DFT results

crystal  symmetry  case  functional  remark  phonon thermal conductivity at 300 K with mean free paths limited to 20 nm by boundary scattering [W/m-K]  phonon thermal conductivity at 300 K with mean free paths limited to 100 nm by boundary scattering [W/m-K]  phonon thermal conductivity at 300 K with mean free paths limited to 1000 nm by boundary scattering [W/m-K]
4H-SiC  P63mc  interstitial Fe, 4H polytype, neutral, 2 unpaired electrons, 1e20 defects/cm³, averaged over directions  PBEsol (partly with r2SCAN force constants) + T-matrix and Boltzmann transport  the same calculation in r2SCAN missed its lab check; leaves out scattering by the defect's spin or reorientation; from a small supercell, whose images affect the defect strongly; rough, as its distortion may be an artifact of one k-point  21.9  41.8  69.7